First-principles data

non-crystalline InGaZnO₄, Zn atom (bonded to 5 O at 1.97 to 2.29 Å), defect-free, quenched sample 4 | r2SCAN with semicore states (remark: such values missed their lab check; a learned potential made the glass) | quadrupole coupling C_Q of ⁶⁷Zn -24.9 MHz